wurtz-stannite Cu2CdSiS4, Cd vacancy (V_Cd), Δμ at the growth limit of lowest defect ΔH_f by r2SCAN with HSE06 band edges (remark: further charges may be stable) -> E_f(q = -1, E_F = E_VBM) 2.38 eV, E_f(q = -2, E_F = E_VBM) 2.78 eV
alpha-SnO in P4/nmm, In at the Sn position (In_Sn), Δμ at the growth limit of lowest defect ΔH_f by r2SCAN+rVV10 with HSE06 band edges -> E_f(q = 0, E_F = E_VBM) 0.54 eV, E_f(q = -1, E_F = E_VBM) 0.65 eV
SrGaTaO5 in C2/c, Ga vacancy, in the growth that favours it most by r2SCAN with HSE06 band edges (remark: further charges may be stable) -> E_f(q = +3, E_F = E_VBM) 0.07 eV, E_f(q = +2, E_F = E_VBM) 1.39 eV, E_f(q = +1, E_F = E_VBM) 3.17 eV, E_f(q = 0, E_F = E_VBM) 4.99 eV, E_f(q = -1, E_F = E_VBM) 6.85 eV, E_f(q = -2, E_F = E_VBM) 8.52 eV
Ca2BiO2(AsO4) in Cmc2_1, O vacancy (V_O), 8b site (0.15, 0.5, 0.75), under growth conditions most favorable to the defect by r2SCAN with HSE06 band edges (remark: further charges may be stable) -> E_f(q = +2, E_F = E_VBM) -2.64 eV, E_f(q = +1, E_F = E_VBM) -0.23 eV, E_f(q = 0, E_F = E_VBM) 2.11 eV
Mg2ZnP2 in P3m1, P antisite on the Zn site (P_Zn), Δμ at the growth limit of lowest defect ΔH_f by r2SCAN with HSE06 band edges -> E_f(q = -3, E_F = E_VBM) 4.99 eV
wolframite InTaO4 in P2/c, native O interstitial (O_i), Δμ at the growth limit of lowest defect ΔH_f by r2SCAN with HSE06 band edges -> E_f(q = +2, E_F = E_VBM) 1.20 eV, E_f(q = +1, E_F = E_VBM) 1.84 eV, E_f(q = 0, E_F = E_VBM) 3.09 eV, E_f(q = -1, E_F = E_VBM) 6.25 eV, E_f(q = -2, E_F = E_VBM) 8.84 eV
MgCdGe2As4 in I-4, Li on Cd's site, in the growth that favours it most by r2SCAN+rVV10 with HSE06 band edges -> E_f(q = +1, E_F = E_VBM) 1.86 eV, E_f(q = 0, E_F = E_VBM) 1.10 eV, E_f(q = -1, E_F = E_VBM) 1.12 eV
monoclinic SiAs in C2/m, As vacancy, site 4i at 0.35 0 0.95, in the growth that favours it most by r2SCAN+rVV10 with HSE06 band edges (remark: further charges may be stable) -> E_f(q = +1, E_F = E_VBM) 2.43 eV, E_f(q = 0, E_F = E_VBM) 2.54 eV, E_f(q = -1, E_F = E_VBM) 3.07 eV, E_f(q = -2, E_F = E_VBM) 4.56 eV
orthorhombic cordierite Mg2Al4Si5O18, Be at the Al position (Be_Al), Wyckoff position 8k (0.25, 0.25, 0.25), at the defect's most favourable chemical potential limit by r2SCAN with HSE06 band edges (remark: further charges may be stable) -> E_f(q = 0, E_F = E_VBM) 1.44 eV, E_f(q = -1, E_F = E_VBM) 3.69 eV
ordered CdSe0.25S0.75 in R3m, F at the S position (F_S), Wyckoff site 3a, (x, y, z) = (0, 0, 0.56), atomic chemical potentials minimizing the defect formation energy by r2SCAN+rVV10 with HSE06 band edges -> E_f(q = +1, E_F = E_VBM) -0.22 eV, E_f(q = 0, E_F = E_VBM) 1.47 eV, E_f(q = -1, E_F = E_VBM) 3.16 eV
Rb2AgNbS4 in Fddd, interstitial H, in the growth that favours it most by r2SCAN+rVV10 with HSE06 band edges -> E_f(q = +1, E_F = E_VBM) 0.24 eV, E_f(q = 0, E_F = E_VBM) 2.06 eV, E_f(q = -1, E_F = E_VBM) 4.14 eV
CuPt-type In0.5Ga0.5P, native Ga interstitial (Ga_i), Δμ at the growth limit of lowest defect ΔH_f by r2SCAN with HSE06 band edges (remark: further charges may be stable) -> E_f(q = +3, E_F = E_VBM) 1.26 eV, E_f(q = +2, E_F = E_VBM) 1.65 eV, E_f(q = +1, E_F = E_VBM) 2.23 eV, E_f(q = 0, E_F = E_VBM) 3.71 eV
tetragonal perovskite TiPbO3, terbium dopant on a lead site, at the allowed chemical potentials that minimize its formation energy by r2SCAN with HSE06 band edges (remark: further charges may be stable) -> E_f(q = +1, E_F = E_VBM) -1.59 eV, E_f(q = 0, E_F = E_VBM) 1.42 eV
BaIn2O4 in P2_1/m, Sn at the In position (Sn_In), 2e site at (0.84, 0.25, 0.89), most favorable growth conditions for the defect by r2SCAN with HSE06 band edges -> E_f(q = +1, E_F = E_VBM) -2.42 eV, E_f(q = 0, E_F = E_VBM) 1.25 eV
SrY2O4 in Cmcm, F at the O position (F_O), growth environment most conducive to this defect, lattice site 4c (0, 0.45, 0.25) by r2SCAN with HSE06 band edges -> E_f(q = +1, E_F = E_VBM) -3.85 eV, E_f(q = 0, E_F = E_VBM) 0.81 eV
2H delafossite AgCoO2, native Ag interstitial (Ag_i), Δμ at the growth limit of lowest defect ΔH_f by r2SCAN with HSE06 band edges -> E_f(q = +1, E_F = E_VBM) 3.55 eV